Within the study of adsorption in HSE06+D4 (starting from r2SCAN's structures), the (010) facet of CuPtAsS2 (No. 36) is found to have a HSE06+D4 adsorption energy of sulfur of 0.62 eV.

The (11-20) surface of Zn5Te4Se (P3m1) was studied in the study of adsorption in HSE06+D4 (starting from r2SCAN+rVV10's structures), where its HSE06+D4 adsorption energy of sulfur equals 0.63 eV.

Within the study of adsorption in HSE06+D4 (starting from r2SCAN's structures), the (100) facet of PdSe (No. 84) (slab: large) is found to have a HSE06+D4 adsorption energy of sulfur of -0.40 eV.

The (010) facet of Ge4Te3Se (No. 13) was studied in the study of adsorption in HSE06+D4 (starting from r2SCAN+rVV10's structures) (remark: at this coverage), where its HSE06+D4 adsorption energy of sulfur equals 0.42 eV and its E_ads(O) − E_ads(S) (HSE06+D4) equals 1.131 eV.

The (0001) facet of Cu3Si (No. 194) was studied in the study of adsorption in HSE06+D4 (starting from r2SCAN's structures), where its HSE06+D4 adsorption energy of sulfur equals -1.14 eV.

The (001) surface of Hf3NiGe3 (C2/m) was studied in the study of adsorption in HSE06+D4 (starting from r2SCAN's structures), where its HSE06+D4 adsorption energy of sulfur equals -2.42 eV.

Within the study of adsorption in HSE06+D4 (starting from r2SCAN+rVV10's structures), the (010) surface of BaLaCuTe3 (Pnma) is found to have a HSE06+D4 adsorption energy of sulfur of -0.61 eV.

Within the study of adsorption in HSE06+D4 (starting from r2SCAN's structures), the (110) facet of ThCu4Ag (No. 216) is found to have a HSE06+D4 adsorption energy of sulfur of -2.562 eV.

Within the study of adsorption in HSE06+D4 (starting from r2SCAN's structures), the (001) surface of Cu3Al (Pmmn) is found to have a HSE06+D4 adsorption energy of sulfur of -1.56 eV.

The (10-2) facet of Na5GeAs3 (No. 14) was studied in the study of adsorption in HSE06+D4 (starting from r2SCAN's structures), where its HSE06+D4 adsorption energy of sulfur equals -1.00 eV.

The (101) surface of Pd3Ge (I4/mcm) (slab: large) was studied in the study of adsorption in HSE06+D4 (starting from r2SCAN's structures), where its HSE06+D4 adsorption energy of sulfur equals -1.178 eV.

The (010) facet of SrHg2Te3 (No. 9) was studied in the study of adsorption in HSE06+D4 (starting from r2SCAN+rVV10's structures), where its HSE06+D4 adsorption energy of sulfur equals -0.02 eV.

Within the study of adsorption in HSE06+D4 (starting from r2SCAN's structures), the (10-14) surface of CaZrPt2As2 (P63/mmc) is found to have a HSE06+D4 adsorption energy of sulfur of -1.969 eV.

Within the study of adsorption in HSE06+D4 (starting from r2SCAN+rVV10's structures), the (102) facet of Ca2AgInTe4 (No. 121) is found to have a HSE06+D4 adsorption energy of sulfur of -0.56 eV.

Within the study of adsorption in HSE06+D4 (starting from r2SCAN's structures), the (111) facet of ZrCu4Ag (No. 216) is found to have a HSE06+D4 adsorption energy of sulfur of -3.03 eV.

Within the study of adsorption in HSE06+D4 (starting from r2SCAN's structures), the (11-21) facet of Fe2P-type Pd2Ge (remark: on one of two sides that nearly tie) is found to have a HSE06+D4 adsorption energy of sulfur of -1.22 eV and an E_ads(H) − E_ads(S) (HSE06+D4) of 0.54 eV.

Within the study of adsorption in HSE06+D4 (starting from r2SCAN's structures), the (110) facet of chalcopyrite CuAlSe2 (No. 122) is found to have a HSE06+D4 adsorption energy of sulfur of 0.36 eV.